Simulation summary

| formula | space group | system | functional | remark | result |
|---|---|---|---|---|---|
| orthorhombic CaLaAgSe3 | Cmcm, orthorhombic | neutral Se_Ag, relative to the pure elements, supercell of 36 atoms | PET-OMat-S (machine-learned potential) | doubtful: the cell's symmetry or starting geometry may have kept it from a lower structure | formation energy 1.11 eV |
| tetragonal TaMoN | P4/nmm, tetragonal | Na_Mo, substituted fraction x = 1/8 | PBEsol | - | density of states within about 0.4 eV of the Fermi level 0.364 states/eV per atom |